DFT results

Q: What does DFT-HSE06 give for Al on Y's site in cubic Y2O3 (Ia-3) (charge +2, spin 1, on the Y site with 6 O at a mean 2.28 Å, about C2 symmetry, nucleus: Y with 6 O at 2.24 to 2.37 Å, 4.96 Å from the atom with the most spin, mean of 2 alike) (remark: the isotropic part lacks core polarization)?
A: The ⁸⁹Y Fermi contact coupling a_iso is -0.28 MHz and the axial component b of the ⁸⁹Y hyperfine tensor (where A∥ = a + 2b) is -0.33 MHz.

Q: What does LAK on r2SCAN geometries give for an O atom (bonded to 2 In and 2 Zn at 2.00 to 2.32 Å) in amorphous oxide with a metal composition of In:Ga:Zn = 1:3:6 (defect-free, quenched sample 6) (remark: such values missed their lab check; a learned potential made the glass)?
A: The nuclear quadrupole coupling constant C_Q of ¹⁷O is -2.68 MHz.

Q: What does DFT-r2SCAN give for a Ga atom (bonded to 4 O; 2.36 Å from the defect) at interstitial H (charge -1; as a hydroxyl; nearest metals Ga at 2.4 Å, Ga at 2.6 Å, Ga at 2.7 Å, Ga at 2.7 Å and Ga at 2.8 Å) in amorphous In-Ga oxide (In:Ga = 1:5) (remark: such values missed their lab check; a learned potential made the glass; metals trap two of the electrons, and in HSE06 such forms are almost never as stable as charge +1)?
A: The C_Q(⁷¹Ga) is -14.6 MHz and the asymmetry parameter of the nuclear quadrupole interaction is 0.78.

Task: estimate the RPBE//r2SCAN+rVV10 result for NH2/H-terminated GaN(10-10) (NH2 on every top Ga, H on every top N) with 4.1 NH2 nm⁻² exchanged for Br (0.99 nm² cell).
Answer: change in the vacuum level from the unmodified surface, with potentials aligned deep in the slab 0.80 eV

Task: estimate the r2SCAN ΔSCF on r2SCAN+rVV10 geometries result for a surface Hf atom (bonded to 6 O, and to O of the adsorbate; 1.9 Å below the adsorbate-free surface's top heavy atom) beside the adsorbed product of the step O-Ta(NMe2)4* + H2O → O-Ta(NMe2)3(OH)* + HNMe2 (earlier: Ta(NMe2)5 binds at O-H and loses NMe2 as HNMe2) on HfO2(-111) (monoclinic, hydroxylated, 2.3 terminal OH nm⁻² + 2.3 bridging OH nm⁻²) (coverage 0.76 per nm²) (remark: its lab check passed, but had no case like this; its calibration, in a metal, may not carry over; the product may have lower forms; less sure for a transition metal in a compound).
Answer: Hf 4f7/2 core ionization energy (relative to the vacuum level of the surface with no adsorbate, calibrated using one experimental peak) 21.32 eV

Task: estimate the DFT-HSE06 result for the v_Zn defect in cubic ZnTe (No. 216) (net spin 0 μB at charge 0 and 1 μB at charge -1) (remark: the spin is unsure; one vibration describes it poorly; such barriers missed their lab check, and real ones can be far lower).
Answer: classical barrier to electron trapping by the defect in charge state 0, from configuration-coordinate curves 0.09 eV

Task: estimate the PW6B95-D3(BJ)//ωB97X-D3(BJ) result for the gas-phase abstraction Ru(Me-amd)2(CO)2 + OH → Ru(CH3NC(CH3)NCH2)(Me-amd)(CO)2 + H2O (Me-amd: N,N'-dimethylacetamidinate) (remark: the same calculation in ωB97M-V missed its lab check on transition metals' reaction enthalpies).
Answer: enthalpy of reaction at 298 K -141.7 kJ mol⁻¹

Task: estimate the HSE06 on r2SCAN+rVV10 geometries result for monoclinic (P21/c) ZrO2 with Al on 6.25% of the cation sites and compensating vacancies on 1.56% of the O sites, with the dopants filling adjacent cation planes in turn, normal to the polar phase's c axis (stress-free, Zr30Al2O63 cell) (remark: not checked against measurements).
Answer: total energy difference with respect to the polar Pca2_1 polymorph -53.9 meV per formula unit

Q: What does DFT-HSE06 give for As on Se's site in MgZn7Se8 (F-43m) (an ordered alloy, on the 16e site with 4 Zn neighbours at a mean 2.47 Å) (remark: not checked against measurements)?
A: The photoluminescence linewidth at 300 K for recombination of a conduction-band electron with the defect in charge state 0 is 0.34 eV.

Q: What does RPBE at r2SCAN's lattice give for the S_C–C_i center in diamond (C) (charge +2, C1 symmetry, local vibrational mode: the 2nd highest of 3 found about its light atoms, mostly of atoms other than the defect's C)?
A: The vibrational frequency in the harmonic approximation is 1533 1/cm.

Q: What does HSE06 on r2SCAN geometries give for an extra Ir atom in porous organosilicate glass (SiCOH) with two methyl groups to three Si (Fermi level at mid-gap) (remark: not checked against measurements; the glass is a bond-switching model)?
A: The energetically favored charge state is 1 e.

Q: What does DFT-PBEsol give for the perovskite polymorph of KTaO3 ((110) film at 0% biaxial strain, space group Pm-3m, pseudocubic axes a ≤ b, single domain at 0 K and fixed strain) (remark: the same calculation in r2SCAN+rVV10 missed its lab check; the soft mode is very sensitive to the pseudopotentials)?
A: The smallest principal value of the zero-frequency dielectric tensor is 302, the middle eigenvalue of the static dielectric tensor is 316 and the maximum static dielectric eigenvalue ε_max is 327.

Task: estimate the PBE0-D3(BJ) on r2SCAN+rVV10 geometries result for the reaction Ta-O + HCl → Ta-Cl + H-O of one molecule with one Ta-O bond in Ta2O5 with an amorphous structure (at one 1.9 Å bond picked as typical, with the attacked Ta bonded to 6 O, and the leaving O to 2 Ta at an angle of 141° to the bond) (remark: the same calculation in r2SCAN+rVV10 missed its lab check on reaction energies; a learned potential made the glass; other bonds change too; the search is unsure in glasses with a metal; the molecule splits at another bond first; the attacked bond doesn't fully break).
Answer: reaction energy relative to the gas-phase molecule and the pristine glass (negative = exothermic) 1.01 eV

Task: estimate the PBE0-D3(BJ)//ωB97X-D3(BJ) result for the post-reaction complex for the gas-phase ligand metathesis Ta(CH3)3Cl2 + Zn(C2H5)2 → Ta(C2H5)(CH3)2Cl2 + Zn(C2H5)(CH3) (singlet) (remark: not checked against measurements).
Answer: enthalpy relative to the separated reactants at 298 K -30.5 kJ mol⁻¹

Q: What does transition-state theory with Eckart tunneling on PBE0-D3(BJ)//ωB97X-D3(BJ) give for the gas-phase protolysis WH2Cp2 + CH3C(O)OH → WH2(CH3C(O)O)Cp + CpH (remark: the same calculation in ωB97M-V missed its lab check on rates)?
A: The log10 of the bimolecular rate constant in cm³/(molecule·s) at 100 °C (high-pressure limit) is -34.8, the log10 of the bimolecular rate constant in cm³/(molecule·s) at 200 °C (high-pressure limit) is -30.6, the log10 of the bimolecular rate constant in cm³/(molecule·s) at 300 °C (high-pressure limit) is -27.9 and the log10 of the bimolecular rate constant in cm³/(molecule·s) at 400 °C (high-pressure limit) is -25.9.

Q: What does DFT-r2SCAN give for a free-standing wire, 0.47 nm across and running along [100], of tetragonal Os2Al3 (No. 139) (4 atoms per repeat, as Al2Os2, 300 K, current along the wire) (remark: not checked against measurements; the relaxation wasn't fully converged; magnetic here, unlike the bulk, perhaps spuriously)?
A: The ballistic Landauer conductance is 3.30 G₀, the ballistic electrical conductance divided by cross-section area is 1.45 ×10¹⁵ S/m², the per-area ballistic conductance ratio (G/A)/(G/A)_bulk is 2.72, the conductivity normalised by its bulk value at the same constant τ is 3.24 and the majority-spin fraction of the ballistic conductance is 39 %.